DFT results

hybrid DFT (HSE06) run on BaPbTi2O6 [P4mm] finished: calculated band gap Eg = 3.23 eV
r2SCAN+U run on BaNiF5 [P42/mmc] finished: calculated band gap Eg = 1.91 eV
hybrid DFT (HSE06) run on TlLuS2 [P-3m1] finished: calculated band gap Eg = 1.18 eV
hybrid DFT (HSE06) run on Rb3YF6 [I4/mmm] finished: calculated band gap Eg = 7.00 eV
hybrid DFT (HSE06) run on InGaTe5 [I-4] finished: calculated band gap Eg = 1.54 eV
r2SCAN+rVV10 run on Li3YBr6 [C2/c] finished: calculated band gap Eg = 4.55 eV
hybrid DFT (HSE06) run on CsYCdS3 [R3m] finished: calculated band gap Eg = 3.26 eV
hybrid DFT (HSE06) run on LiTaO2 [R3m] finished: calculated band gap Eg = 2.70 eV
r2SCAN+U run on Fe9Si3O16 [R3m] finished: calculated band gap Eg = 0.93 eV
r2SCAN+D4 run on Ge2SbTe2 [R3m] finished: calculated band gap Eg = 0.25 eV
hybrid DFT (HSE06) run on Sr2LuTaO6 [I4/m] finished: calculated band gap Eg = 5.47 eV
hybrid DFT (HSE06) run on Li2ZnGeSe4 [Pc] finished: calculated band gap Eg = 2.87 eV [experimental value: band gap 1.86 eV (monoclinic)]
hybrid DFT (HSE06) run on Na3In3Te2Se4 [R3m] finished: calculated band gap Eg = 0.66 eV
hybrid DFT (HSE06) run on Cs2In3As [P6/mmm] finished: calculated band gap Eg = 0.00 eV
r2SCAN+U+rVV10 run on Bi2MnGaO6 [Cm] finished: calculated band gap Eg = 0.76 eV
G0W0 with spin-orbit coupling run on Li2ZnSnSe4 [Pc] finished: calculated band gap Eg = 3.03 eV [experimental value: band gap 1.87 eV (monoclinic)]